DFT results

r2SCAN with a full core hole predicts that an O atom (neighbours Zn at 1.86 Å (which has 4 O), Ga at 2.03 Å (6 O), Zn at 2.11 Å (5 O), In at 2.24 Å (6 O)) in InGaZnO4 with an amorphous structure (pristine, quenched model 7, 1 eV broadening, energies calibrated against the measured ZnO peak) (remark: such values missed their lab check; a learned potential made the glass) has a leading-edge position of the O K-edge XAS at σ_abs = 0.25 Mb of 532.26 eV, a spectral centroid Ec of the oxygen K-edge absorption in the range 528 to 548 eV of 538.55 eV, an O K-edge NEXAFS peak position (1st of 2) of 534.9 eV and an O K-edge NEXAFS peak energy (2nd peak out of 2) of 537.6 eV.
LAK with a full core hole on r2SCAN geometries predicts that an O atom (neighbours Zn at 1.89 Å (which has 4 O), Ga at 1.90 Å (5 O), In at 2.26 Å (6 O), In at 2.29 Å (6 O)) in amorphous In-Ga-Zn oxide (In:Ga:Zn = 1:2:1) (defect-free, quenched sample 2, rearranged to a lower form, 1 eV broadening, energy scale calibrated to ZnO's measured peak) (remark: such values missed their lab check; a learned potential made the glass) has a leading-edge position of the O K-edge XAS at σ_abs = 0.25 Mb of 532.11 eV, a spectral centroid Ec of the oxygen K-edge absorption in the range 528 to 548 eV of 538.69 eV, an O K-edge NEXAFS peak position (1st of 3) of 534.4 eV, an O K-edge NEXAFS peak energy (2nd peak out of 3) of 537.5 eV and an E_peak (O K-edge absorption, peak 3 of 3) of 539.3 eV.